DFT results

r²SCAN predicts that YRuGa2 [Pnma] has an interband imaginary permittivity ε″ at 0.5 eV of 47, an interband imaginary permittivity ε″ at 0.75 eV of 32, an interband imaginary permittivity ε″ at 1 eV of 25, an interband imaginary permittivity ε″ at 1.25 eV of 19, an interband imaginary permittivity ε″ at 1.5 eV of 21 and an interband imaginary permittivity ε″ at 2 eV of 21.
r2SCAN+rVV10 gives In3BiTe4 [Immm] an interband imaginary permittivity ε″ at 0.5 eV of 71, an interband imaginary permittivity ε″ at 0.75 eV of 34, an interband imaginary permittivity ε″ at 1 eV of 22, an interband imaginary permittivity ε″ at 1.25 eV of 13, an interband imaginary permittivity ε″ at 1.5 eV of 13 and an interband imaginary permittivity ε″ at 2 eV of 22.